First-principles data

Within r2SCAN meta-GGA, an O atom (bonded to 2 Ga and 1 Zn; 3.52 Å from the defect) at an O vacancy (charge +2; the missing O was bonded to 1 In, 1 Ga and 1 Zn; nearest metals In at 2.2 Å, Ga at 2.5 Å, Zn at 2.7 Å, Zn at 3.0 Å and Ga at 3.8 Å) in non-crystalline In–Ga–Zn oxide with [In]:[Ga]:[Zn] = 1:3:2 (remark: such values missed their lab check; a learned potential made the glass; includes a lasting rearrangement of the glass) is found to have a C_Q(¹⁷O) of 5.65 MHz and a quadrupolar asymmetry of 0.24.
Within LAK on r²SCAN geometries, an O atom (bonded to 1 In and 4 Zn; 3.44 Å from the defect) at an O vacancy holding one H (charge +1; as H on metal; the missing O was bonded to 2 In and 1 Zn; nearest metals Zn at 1.8 Å, In at 2.1 Å, In at 2.1 Å, Ga at 3.3 Å and Zn at 3.5 Å) in amorphous InGaZnO₄ quenched at 3 K/ps (remark: such values missed their lab check; a learned potential made the glass) is found to have a C_Q(¹⁷O) of -2.27 MHz.
An O atom (bonded to 1 In and 3 Zn at 1.94 to 2.12 Å) in amorphous In-Ga-Zn oxide (In:Ga:Zn = 3:1:1) (defect-free, quenched sample 3) was studied in r2SCAN meta-GGA (remark: such values missed their lab check; a learned potential made the glass), where its C_Q(¹⁷O) equals 3.07 MHz and its quadrupolar asymmetry equals 0.13.
An O atom (bonded to 4 In at 2.15 to 2.30 Å) in amorphous In-Ga-Zn oxide (In:Ga:Zn = 5:1:3) (defect-free, quenched sample 1) was studied in r²SCAN with semicore states (remark: such values missed their lab check; a learned potential made the glass), where its C_Q(¹⁷O) equals 2.62 MHz.